DFT results

orthorhombic YAlBN3 [Cmcm]
functional: rev-vdW-DF2
electron effective mass: 0.47 electron masses